DFT results

1. Nb4Pt (Fmmm), (100) surface, 5.2 Å film: r2SCAN meta-GGA (remark: doubtful) average DOS within approximately ±0.2 eV of the Fermi level 0.874 states/eV per atom
2. CoPt2(110) slab (I4/mmm), d_slab = 9.6 Å: DFT (PBEsol) average DOS within approximately ±0.2 eV of the Fermi level 1.143 states/eV per atom, spin polarization near EF -49.32 %, max. atomic spin moment ms 2.054 Bohr magnetons
3. Au3Sn2Ge2 (C2/m), (001) surface, 18.7 Å film: vdW-DF3-opt2 average DOS within approximately ±0.2 eV of the Fermi level 0.388 states/eV per atom
4. Al6Ge2Rh(10-10) slab (P-62m), d_slab = 5.8 Å: DFT (PBEsol) average DOS within approximately ±0.2 eV of the Fermi level 0.420 states/eV per atom
5. AgIn5 (P4/mmm): r2SCAN meta-GGA average DOS within approximately ±0.2 eV of the Fermi level 0.376 states/eV per atom
6. Hf2InC (hafnium indium carbide) (R3m), (11-20) face, d_slab = 8.2 Å: HSE12s average DOS within approximately ±0.2 eV of the Fermi level 0.502 states/eV per atom
7. V4Pd (Fmmm), (010) surface, 4.2 Å film: vdW-DF average DOS within approximately ±0.2 eV of the Fermi level 1.153 states/eV per atom
8. Pd5Ni (P4/mmm), (101) surface, 10.6 Å film: r2SCAN meta-GGA average DOS within approximately ±0.2 eV of the Fermi level 1.019 states/eV per atom, spin polarization near EF -55.53 %, max. atomic spin moment ms 1.243 Bohr magnetons